DFT results

Task: estimate the DFT (LDA) result for antipolar orthorhombic (Pbca) ZrO2 with Gd on 6.25% of the cation sites, Ce on 3.12% of the cation sites and compensating vacancies on 1.56% of the O sites (stress-free, one quasi-random Zr29Gd2CeO63 cell) (remark: not checked against measurements).
Answer: ΔE relative to the polar Pca2_1 phase -3.9 meV per formula unit